| formula | space group | method | remark | highest Γ-point phonon frequency [cm-1] |
|---|---|---|---|---|
| V$_{2}$Ti$_{2}$O$_{7}$ | C2/m, monoclinic | DFT-PBEsol | without LO-TO splitting | 874 |
| Ba2IrAuGe | P4/nmm | PET-MAD-S 1.6 (machine-learned potential) | without LO-TO splitting | 209 |
| NaSO$_{2}$Br | P2$_{1}$/m, monoclinic | DFT-PBEsol | without LO-TO splitting | 1178 |
| YAlO3 | Pmc21 | SevenNet-l3i5 (machine-learned potential) | without LO-TO splitting | 754 |
| ScAuCuGa | F-43m | DFT-PBEsol | without LO-TO splitting | 232 |
| Ta$_{3}$TiC$_{3}$Si | Cm, monoclinic | PET-OMat-S (machine-learned potential) | without LO-TO splitting | 713 |
| Ti$_{2}$NbPd | P4/mmm, tetragonal | PET-OMat-S (machine-learned potential) | without LO-TO splitting | 249 |
| TiVS$_{3}$ | P2$_{1}$/m, monoclinic | MACE-MPA-0 (machine-learned potential) | without LO-TO splitting | 384 |
| Sr2In3 | Fdd2 | PET-OMAD-S (machine-learned potential) | without LO-TO splitting | 149 |
| Mg$_{2}$Al$_{2}$S$_{2}$Se$_{3}$ | P$\bar{3}$m1, trigonal | rVV10 | without LO-TO splitting | 545 |
| TiSnPtSe$_{6}$ | P312, trigonal | rVV10 | without LO-TO splitting | 212 |
| MgCd$_{2}$SSe$_{2}$ | Cmc2$_{1}$, orthorhombic | DFT-PBEsol | without LO-TO splitting | 341 |